Simulation summary

ZnO2 (space group Pa-3) / r²SCAN / formation energy from the elements -0.93 eV atom⁻¹ [experimental value: formation enthalpy = -300 kJ/mol]
In2S3 (space group R-3m) / r2SCAN+rVV10 / formation energy from the elements -0.81 eV atom⁻¹ [experimental value: In2S3 (I41/amd): formation enthalpy = -0.7371 eV/atom (298 K)]
LaPtAsO$_{6}$ (space group P312) / HSE06 / formation energy from the elements -1.84 eV atom⁻¹
CdSn2Se2Te (space group P3m1) / PBEsol / formation energy from the elements -0.38 eV atom⁻¹
LaMn$_{2}$GeSi (space group I4mm) / vdW-DF / formation energy from the elements -0.44 eV atom⁻¹
AgAlS2 (space group C2/c) / LDA / formation energy from the elements -0.76 eV atom⁻¹
CoNi2In2 (space group P3m1) / PBEsol / formation energy from the elements 0.07 eV atom⁻¹
ZrTaC2 (space group P4mm) / r²SCAN / formation energy from the elements -0.91 eV atom⁻¹
Ga$_{4}$PAs$_{2}$Sb (space group I$\bar{4}$) / HSE06 / formation energy from the elements -0.39 eV atom⁻¹
CaRhAl$_{5}$ (space group P4/mmm) / LDA / formation energy from the elements -0.51 eV atom⁻¹
Cs$_{2}$PbClBr$_{5}$ (space group I4mm) / AM05 / formation energy from the elements -1.47 eV atom⁻¹
In$_{2}$O$_{3}$ (space group P6$_{3}$/mmc) / BLYP / formation energy from the elements -1.59 eV atom⁻¹ [experimental value: In2O3 (Ia-3): formation enthalpy = -221.3 kcal/mol (298 K)]
Ta$_{2}$CB (space group P$\bar{6}$m2) / MS1 / formation energy from the elements -0.24 eV atom⁻¹
BaZn$_{2}$Ge$_{2}$ (space group I4/mmm) / mBEEF / formation energy from the elements -0.39 eV atom⁻¹
MgHg2Se3 (space group P63mc) / rSCAN / formation energy from the elements -0.64 eV atom⁻¹
Ta$_{2}$GaC (space group R3m) / PBEsol / formation energy from the elements -0.59 eV atom⁻¹
CoIr$_{3}$Sb$_{4}$S$_{4}$ (space group R3) / MS-PBEl / formation energy from the elements -0.38 eV atom⁻¹
SnCSi (space group P3m1) / HSE06 / formation energy from the elements 0.74 eV atom⁻¹
MoNi2 (space group Cmcm) / SCAN (remark: doubtful: it includes the strain energy of another functional's geometry) / formation energy from the elements -0.04 eV atom⁻¹
CuInSn (space group P4/nmm) / LDA / formation energy from the elements -0.03 eV atom⁻¹
LuGaAl$_{2}$Se$_{6}$ (space group R3m) / r²SCAN / formation energy from the elements -1.16 eV atom⁻¹
Mg$_{3}$Pd$_{2}$Ag$_{3}$ (space group P$\bar{6}$2m) / SevenNet-0 (machine-learned potential) / formation energy from the elements -0.41 eV atom⁻¹
Ga$_{4}$AlP$_{2}$N$_{2}$Sb (space group Imm2) / PBEsol / formation energy from the elements -0.27 eV atom⁻¹
InGa3PAs3 (space group Amm2) / PBEsol / formation energy from the elements -0.27 eV atom⁻¹